Calculated properties

At the HSE06+D3(BJ) level, SnPtS<sub>3</sub>Se (Cm) (uniaxial strain ∥ [001]: +3%, transverse dimensions constant) shows a calculated VBM–CBM gap of 1.13 eV. At the r2SCAN meta-GGA level, Cd<sub>3</sub>Hg<sub>2</sub>Se<sub>5</sub> (R3m) (remark: doubtful: the gap is so narrow that the bands may be crossed or inverted) shows a calculated VBM–CBM gap of 0.12 eV. At the TASK level, BeHg<sub>2</sub>Zn<sub>2</sub>Se<sub>5</sub> (I-4m2) shows a calculated VBM–CBM gap of 1.47 eV. According to GW (G₀W₀@PBEsol), GeBi<sub>4</sub>Te<sub>7</sub> (P-3m1) (-1.6% axial strain in the [11-20] direction) has a calculated VBM–CBM gap of 0.81 eV. Measurements on unstrained GeBi4Te7 (P-3m1) find a band gap of 0.21 eV (electrical resistivity). According to rMS-RPBEl, cobalt carbodiimide (CoCN<sub>2</sub>) (P6<sub>3</sub>/mmc) ((0001) biaxial strain, ε = -3%) has a calculated VBM–CBM gap of 0.00 eV. According to r2SCAN meta-GGA, CoIr3Pt8 (C2/m) has a calculated VBM–CBM gap of 0.00 eV. According to HISS, La<sub>2</sub>AgC (R-3m) (at the lattice parameters of Y<sub>2</sub>AgC) has a calculated VBM–CBM gap of 0.00 eV. At the HSE06 hybrid DFT level, InGa2AlSb4 (P-42m) (+2% biaxial strain in the (001) plane, other dimensions held) shows a calculated VBM–CBM gap of 0.44 eV. According to HISS, CsYSTe (R3m) has a calculated VBM–CBM gap of 2.22 eV. At the HSE06 hybrid DFT level, BaSrZnGe (R3m) shows a calculated VBM–CBM gap of 0.00 eV. At the HISS level, MnAu2Ga (Fm-3m) (-1.2% uniaxial strain along [110]) shows a calculated VBM–CBM gap of 0.00 eV. According to HSE06 hybrid DFT, MgRhZn (Amm2) (biaxially strained by +3% in the (100) plane, cell otherwise fixed) has a calculated VBM–CBM gap of 0.00 eV.